When Na3FeN2 [P42/mnm] is calculated with DFT-r2SCAN, the net magnetic moment is 0.00 μB per atom.

When CaMg2Cu3As3 [Amm2] is calculated with DFT-HSE06, the net magnetic moment is 0.00 μB per atom.

We ran r²SCAN+rVV10 on TiPtAs [P-62m] and found that its net magnetic moment is 0.00 μB per atom.

When Mo3S4Br4 [R3m] is calculated with r²SCAN+D4, the net magnetic moment is 0.00 μB per atom.

When Mn2AsTe [I4/mmm] is calculated with r²SCAN+rVV10, the net magnetic moment is 0.00 μB per atom.

When Cu2MnP2O7 [C2/c] is calculated with r²SCAN+U, the net magnetic moment is 0.00 μB per atom.

When La2ScCrO6 [C2/c] is calculated with DFT-r2SCAN, the net magnetic moment is 0.00 μB per atom.

When lithium zinc silicate [C2221] is calculated with DFT-r2SCAN, the net magnetic moment is 0.00 μB per atom.